Simulation summary

compound  theory  remark  ΔH‡_298K for a single step [kJ mol⁻¹]  one-step entropy change on activation at 298 K and 1 bar [J/(mol K)]
the gas-phase reaction ZnCl(NiPr2) → ZnHCl + iPrN=CMe2  PBE0-D3(BJ)  not checked against measurements  163.3  -14